{"compound": "amorphous mixed oxide of indium, gallium and zinc in the atomic proportions 1:3:2", "system": "O atom (bonded to 3 Ga; 2.53 Å from the defect) at an O vacancy holding one H (charge -1; as H on metal; the missing O was bonded to 2 Ga and 1 Zn; nearest metals Zn at 1.9 Å, Ga at 2.0 Å, Ga at 2.7 Å, Ga at 3.2 Å and In at 3.4 Å)", "method": "r2SCAN", "remark": "not checked against measurements; a learned potential made the glass; metals trap two of the electrons, and in HSE06 such forms are almost never as stable as charge +1; without the cell's charged background, about 0.2 eV higher per unit of positive charge; with the core hole its sign may differ", "initial-state O 1s core-level binding energy shift relative to the O average in the defect-free film [eV]": -0.04, "initial-state O 1s core-level shift (CLS) from the same atom's binding energy in the pristine structure [eV]": -0.02}